{"compound": "monoclinic Ba2Ca4Sr3", "space_group": "C2/m", "method": "r2SCAN+SOC", "remark": "doubtful: it includes the strain energy of another functional's geometry", "formation energy per atom [eV per atom]": 0.03}
{"compound": "MgCd2Hg2S5", "space_group": "Imm2", "method": "DFT (r2SCAN)", "formation energy per atom [eV per atom]": -0.75}
{"compound": "Li4SrBi2", "space_group": "R-3m", "method": "hybrid DFT (HSE06)", "remark": "doubtful: it includes the strain energy of another functional's geometry", "formation energy per atom [eV per atom]": -0.78}
{"compound": "monoclinic BeCdMgSe3", "space_group": "Cc", "method": "SCAN", "remark": "doubtful: it includes the strain energy of another functional's geometry", "formation energy per atom [eV per atom]": -0.99}
{"compound": "InGa3AlAs3Sb2", "space_group": "Cm", "method": "DFT (r2SCAN)", "formation energy per atom [eV per atom]": -0.34}
{"compound": "monoclinic S3Se5Sn3V", "space_group": "Pm", "system": "two-dimensional crystal, thickness 1 layer", "method": "DFT (LDA)", "remark": "doubtful: it includes the strain energy of another functional's geometry", "formation energy per atom [eV per atom]": -0.36}
{"compound": "orthorhombic CuMnRbSTe", "space_group": "C2221", "method": "DFT-PBEsol", "remark": "not the ground state", "formation energy per atom [eV per atom]": -0.54}
{"compound": "monoclinic Br5Na3Tl2", "space_group": "C2/m", "method": "hybrid DFT (HSE06)", "formation energy per atom [eV per atom]": -1.42}
{"compound": "tetragonal NiRu4Zr5", "space_group": "P4/mmm", "method": "PET-OMat-S (machine-learned potential)", "formation energy per atom [eV per atom]": -0.58}
{"compound": "trigonal Ag2BiIn5Ni2", "space_group": "P3m1", "method": "SevenNet-0 (machine-learned potential)", "formation energy per atom [eV per atom]": -0.03}
{"compound": "orthorhombic Ag3Co3Ni2", "space_group": "Cmmm", "method": "DFT (r2SCAN)", "formation energy per atom [eV per atom]": 0.35}
{"compound": "trigonal CsF6LaPb", "space_group": "P321", "method": "PET-MAD-S 1.6 (machine-learned potential)", "formation energy per atom [eV per atom]": -3.51}